DFT results

gaseous SnH(OH)2⁺ (singlet, cation of: hydridodihydroxotin) was studied in ωB97X-D3(BJ), where its Hirshfeld charge on Sn equals 1.08 e, its Hirshfeld charge on the terminal H atom bonded to the central Sn equals 0.06 e and its Hirshfeld (stockholder) charge on each hydroxo group equals -0.06 e. Within ωB97X-D3(BJ), gaseous SnCl(OMe)⁺ (doublet, cation of: chloro(methoxo)tin) is found to have a Hirshfeld charge on Sn of 0.81 e, a Hirshfeld charge on Cl of -0.11 e, a methoxo ligand charge (Hirshfeld) of 0.30 e, a Hirshfeld spin population on the Sn atom of 0.01, a Hirshfeld spin population on the Cl atom of 0.02 and an integrated spin density on the MeO moiety (Hirshfeld partitioning) of 0.98. gaseous SnHCl⁻ (doublet, anion of: chlorohydridotin) was studied in ωB97X-D3(BJ), where its Hirshfeld charge on Sn equals -0.35 e, its Hirshfeld charge on H equals -0.20 e, its Hirshfeld charge on Cl equals -0.45 e, its Hirshfeld spin population on the Sn atom equals 0.92, its Hirshfeld spin population on the H atom equals 0.03 and its Hirshfeld spin population on the Cl atom equals 0.05. gaseous SnCl2(SMe2)⁺ (doublet, cation of: dichloro(dimethyl sulfide)tin) was studied in ωB97X-D3(BJ), where its Hirshfeld charge on Sn equals 0.60 e, its least positive Hirshfeld charge at a single Cl center equals -0.09 e, its highest q_Hirshfeld among the Cl atoms equals -0.08 e, its Hirshfeld charge on the dimethyl sulfide ligand equals 0.56 e, its Hirshfeld spin population on the Sn atom equals 0.57 and its Hirshfeld spin on each Cl equals 0.14. gaseous SnHCl2⁻ (singlet, anion of: dichlorohydridotin) was studied in ωB97X-D3(BJ), where its Hirshfeld charge on Sn equals 0.01 e, its Hirshfeld charge on H equals -0.18 e and its Hirshfeld partial charge on each chlorine atom equals -0.42 e. gaseous Sn(allyl)Me3⁺ (doublet, cation of: (allyl)trimethyltin) was studied in ωB97X-D3(BJ), where its Hirshfeld charge on Sn equals 0.64 e, its net Hirshfeld charge on the allyl ligand equals 0.41 e, its lowest net Hirshfeld charge of an individual CH₃ ligand equals -0.02 e, its highest Hirshfeld charge on any one methyl ligand equals -0.01 e, its Hirshfeld spin population on the Sn atom equals 0.09 and its Hirshfeld spin population on the allyl ligand equals 0.85. gaseous SnCl2(NCMe)⁺ (doublet, cation of: (acetonitrile)dichlorotin) was studied in ωB97X-D3(BJ), where its Hirshfeld charge on Sn equals 0.72 e, its Hirshfeld partial charge on each chlorine atom equals -0.06 e, its Hirshfeld charge on the acetonitrile ligand equals 0.41 e, its Hirshfeld spin population on the Sn atom equals 0.59, its Hirshfeld spin on each Cl equals 0.18 and its Hirshfeld spin population on the acetonitrile ligand equals 0.05. gaseous SnCpCl3⁻ (doublet, anion of: trichloro(cyclopentadienyl)tin) was studied in ωB97X-D3(BJ), where its Hirshfeld charge on Sn equals 0.40 e, its Hirshfeld charge of the cyclopentadienyl ligand equals -0.40 e, its least positive Hirshfeld charge at a single Cl center equals -0.36 e, its highest q_Hirshfeld among the Cl atoms equals -0.32 e, its Hirshfeld spin population on the Sn atom equals 0.36 and its Hirshfeld ρ_spin(Cp) equals 0.35.